formula  symmetry  functional  electronic density of states near the Fermi level (within about 0.4 eV) [states/eV per atom]  near-E_F spin polarization [%]  largest atomic spin magnetic moment [μ_B]
Mn5FeCo6  Cmmm  GGA-PBEsol  0.853  62.25  2.793
C6Cr3Ti2W  C2/m  AM05  0.649  34.39  1.385